Within r2SCAN, Hf<sub>2</sub>O [P-3m1] is found to have a mass density of 13.62 g cm⁻³ and a unit cell dimension a of 3.197 Å.